Calculations on a Ge substitutional on Bi in rhombohedral Bi2Se3 with HSE06 hybrid DFT (remark: this method missed its lab check) yield a highest stable charge q of 1 e and a lowest stable charge state of -1 e.

With r2SCAN with HSE06 band edges, we obtain for a B substitutional on P in B3 AlP a highest stable charge q of 1 e.